First-principles data

Crystal; Symmetry; Theory; Result
Mg2O7Zn5; Cm; SevenNet-0 (machine-learned potential); "shear modulus (Hill average) 40.04 GPa; Young's modulus (Hill average) 108.5 GPa"
Ta3W5; Pmmm; EAM (force field); "shear modulus (Hill average) 116.6 GPa; Young's modulus (Hill average) 304.6 GPa; Poisson's ratio (Hill average) 0.306; longitudinal speed of sound in a polycrystal 4.764 km/s; transverse speed of sound in a polycrystal 2.520 km/s; elastic Debye temperature 329.3 K"
GeSi3Ti3V; Pm; PET-OMAD-S (machine-learned potential); "shear modulus (Hill average) 51.04 GPa; Young's modulus (Hill average) 135.5 GPa; Poisson's ratio (Hill average) 0.327; longitudinal speed of sound in a polycrystal 6.220 km/s; transverse speed of sound in a polycrystal 3.151 km/s; elastic Debye temperature 434.4 K"
BiCl12Cs4Sb; P-3m1; MACE-MPA-0 (machine-learned potential); "shear modulus (Hill average) 3.04 GPa; Young's modulus (Hill average) 7.72 GPa; elastic constant C11 12.12 GPa; elastic constant C12 2.15 GPa; elastic constant C13 3.11 GPa; elastic constant C33 9.47 GPa"